Simulation summary

r²SCAN predicts that an O atom (bonded to 2 In and 1 Zn; 1.83 Å from the defect) at an O vacancy holding one H (charge +1; as H on metal; the missing O was bonded to 3 In and 1 Zn; nearest metals In at 1.8 Å, In at 2.5 Å, In at 2.8 Å, In at 2.9 Å and Zn at 3.0 Å) in amorphous InGaZnO4 with a low mass density of 5.53 g cm⁻³ (remark: such values missed their lab check; a learned potential made the glass) has a C_Q(¹⁷O) of 4.88 MHz and a ηQ of 0.65.